Calculated properties

compound  space group  system  theory  remark  result
ZnGaInO4  P2/m  N-Zn pair (N_O–Zn_Ga), Ga and Zn ordered in rows, charge +3, spin 1/2, on the O site with 1 Ga and 3 In at a mean 2.15 Å, about C1 symmetry, nucleus: O with 1 N at 1.34 Å, 1 Zn at 2.10 Å and 1 In at 2.32 Å, 1.34 Å from the atom with the most spin  r2SCAN on HSE06 geometries  -  quadrupole coupling eQVzz/h of ¹⁷O -11.3 MHz; net spin on the atom (in its Voronoi cell) 0.177 electrons
α-quartz SiO2  P3221  Al-As pair (Al_Si–As_Si), charge -1, spin 1/2, about C1 symmetry, nucleus: O with 1 Si at 1.61 Å and 1 As at 1.75 Å, 1.75 Å from the atom with the most spin  r2SCAN on HSE06 geometries  this charge is never the stable one  quadrupole coupling eQVzz/h of ¹⁷O -7.37 MHz; net spin on the atom (in its Voronoi cell) 0.041 electrons
monoclinic HfO2  P21/c  C dopant on an O site, charge +1, spin 1/2, on the O site with 3 Hf at a mean 2.08 Å, about C1 symmetry, nucleus: O with 3 Hf at 2.04 to 2.10 Å, 2.76 Å from the atom with the most spin  PBEsol on HSE06 geometries  the sign means little, as η is near 1  quadrupole coupling eQVzz/h of ¹⁷O -0.66 MHz
α-Al2O3  R-3c  Si on Al's site next to a vacancy of Al, charge 0, spin 1, about C1 symmetry, nucleus: O with 4 Al at 1.85 to 2.08 Å, 2.3 Å from the atom with the most spin, mean of 2 alike  r2SCAN on HSE06 geometries  -  quadrupole coupling eQVzz/h of ¹⁷O 3.28 MHz; net spin on the atom (in its Voronoi cell) 0.138 electrons
ordered Hf0.5Zr0.5O2  Pc  native O interstitial, polar orthorhombic phase, Hf and Zr in alternate (001) planes, charge -1, spin 1/2, about C1 symmetry, nucleus: O with 1 O at 2.00 Å, 2 Hf at 2.07 to 2.44 Å and 2 Zr at 2.11 to 2.87 Å, part of the defect and with the most spin  r2SCAN on HSE06 geometries  this charge is never the stable one  quadrupole coupling eQVzz/h of ¹⁷O -7.58 MHz; net spin on the atom (in its Voronoi cell) 0.518 electrons
bixbyite In2O3  Ia-3  Ga-vacancy pair (Ga_In–Va_In), charge 0, spin 1/2, on the In site with 6 O at a mean 2.19 Å and the In site with 6 O at a mean 2.19 Å, about C1 symmetry, nucleus: O with 4 In at 2.17 to 2.23 Å, 3.6 Å from the atom with the most spin  r2SCAN on HSE06 geometries  -  quadrupole coupling eQVzz/h of ¹⁷O -1.13 MHz; net spin on the atom (in its Voronoi cell) 0.022 electrons